Simulation summary

| formula | case | method | formation energy [eV] |
|---|---|---|---|
| cubic trivanadium silicide | neutral Va_Si center, 32-atom supercell, Si-rich conditions | PET-OMat-S (machine-learned potential) | 4.55 |